{"compound": "Ti6Si2B", "space_group": "P-62m", "system": "r2SCAN structure", "method": "LAK + Boltzmann transport with a constant relaxation time", "remark": "the same calculation in r2SCAN missed its lab check on Hall coefficients for a constant mean free path; so anisotropic that a polycrystal's value can lie far from the mean", "ordinary weak-field Hall coefficient at 295 K (negative if electron-like) (field along a) [×10⁻¹⁰ m³/C]": 1.85, "ordinary weak-field Hall coefficient at 295 K (negative if electron-like) (field along c) [×10⁻¹⁰ m³/C]": 8.00, "ordinary weak-field Hall coefficient at 295 K (negative if electron-like) (averaged over directions) [×10⁻¹⁰ m³/C]": 3.90}
{"compound": "V2IrB2", "space_group": "Pnnm", "system": "r2SCAN structure, axes c < a < b", "method": "LAK + Boltzmann transport with a constant relaxation time", "remark": "the same calculation in r2SCAN missed its lab check on Hall coefficients for a constant mean free path; a component's sign depends on the scattering that is assumed; so anisotropic that a polycrystal's value can lie far from the mean", "ordinary weak-field Hall coefficient at 295 K (negative if electron-like) (field along a) [×10⁻¹⁰ m³/C]": -2.36, "ordinary weak-field Hall coefficient at 295 K (negative if electron-like) (field along b) [×10⁻¹⁰ m³/C]": -0.432, "ordinary weak-field Hall coefficient at 295 K (negative if electron-like) (field along c) [×10⁻¹⁰ m³/C]": -1.11, "ordinary weak-field Hall coefficient at 295 K (negative if electron-like) (averaged over directions) [×10⁻¹⁰ m³/C]": -1.30}